Computed values

NiHfS2 (space group P3m1), H_{i}
functional: a hydrogen-like model (on r2SCAN's band mass)
remark: a hydrogen-like estimate
acceptor ionization energy: 0.01 eV
deepest defect level measured from the nearest band edge: 0.01 eV

CsLiBa2TiNb2O10 (space group P4/nmm)
functional: DFT (r2SCAN)
theoretical bandgap: 1.8 eV

AgZn4S4Cl (space group P213)
functional: r2SCAN+rVV10
cell volume per atom: 20 A^3/atom

Sc2HfN (space group P3m1)
functional: DFT (r2SCAN)
theoretical bandgap: 0.0 eV

HfTa2GeC2 (space group P6_3/mmc)
functional: DFT (r2SCAN)
cell volume per atom: 14 A^3/atom

Pu4MnFe3Si4 (space group P-42m)
functional: DFT (r2SCAN)
theoretical bandgap: 0.0 eV

MgHg4S5 (space group I-4m2)
functional: r2SCAN+rVV10
compression modulus: 61 GPa

BaLuAuSe3 (space group Cmcm)
functional: DD-r2SCANH with spin-orbit coupling
theoretical bandgap: 2.2 eV

CaLaSi2 (space group Pmmn)
functional: DFT (r2SCAN)
shear modulus μ: 44 GPa
tensile modulus: 108 GPa

KLi3Nb4O8 (space group P-3m1)
functional: DFT (r2SCAN)
ΔEf: -2.5 eV atom⁻¹

CaLaAlTiO6 (space group R3)
functional: DFT (r2SCAN)
cell volume per atom: 11 A^3/atom

Bi2Ge3Se6 (space group P2_1/m)
functional: r2SCAN+D4
ΔEf: -0.3 eV atom⁻¹

KB4CN3 (space group P-6m2)
functional: DFT (r2SCAN)
theoretical bandgap: 1.9 eV

Nd3Cu2Sc(SO4)4(TeO3)4 (space group P1)
functional: r2SCAN+U
remark: 4f moments left out
maximum atomic magnetic moment μ_max: 0.72 Bohr magnetons
magnetization: 0.00 T
min(E_non-FM) − EFM: -2 meV per magnetic atom

SrPdSnSe2S2 (space group P4/nbm)
functional: DFT (r2SCAN)
theoretical bandgap: 1.4 eV

GeS2 (germanium disulfide) (space group I-42d), Ga_{Ge}
functional: the study of a defect (r2SCAN, against HSE06's band edges, with one trapped carrier's self-interaction removed)
dopant formation energy at mid-gap: 0.13 eV